- Hg2 Pb2 S1 Te3 (space group No. 12): DFT-r2SCAN crystallographic density Dx 8.349 g/cm³, mean distance to the closest neighbouring atom 2.829 Å, lattice parameter along the a axis 15.19 Å, b lattice parameter 4.513 Å, c lattice constant 7.408 Å, interaxial angle β in the conventional cell 105.4 deg
- Ag1 Cu1 P2 Rb4 (space group No. 8): DFT-PBEsol effective mass of electrons 0.40 mₑ
- MnCoFe2Ni2 (space group P2/m): PET-OMat-S (machine-learned potential) min. optical phonon freq. at Γ (imag. as negative) 126.9 cm⁻¹
- Se1 Te1 Zr1 (space group No. 1): DFT-r2SCAN DOS near EF (about ±0.4 eV) 0.293 states/eV per atom
- Hg2SiS4 (space group I-42m): SG4 (remark: without LO-TO splitting) maximum zone-center phonon frequency (no LO-TO splitting) 519 cm⁻¹
- Ge1 Pd1 Si1 Ti1 (space group No. 31): DFT-PBEsol calculated band gap 0.0 eV
- Mn1 Os4 V5 (space group No. 123): MACE-MPA-0 (machine-learned potential) elastic constant C44 115.2 GPa, ν (Hill average) 0.328, longitudinal sound velocity vl (polycrystalline) 5.464 km s⁻¹, transverse acoustic velocity vT in polycrystalline form 2.763 km s⁻¹, Debye temperature ΘD from the average sound velocity 388.7 K
- Mg2 O6 Sc1 V1 (space group No. 146): DFT-HSE06 calculated band gap 3.9 eV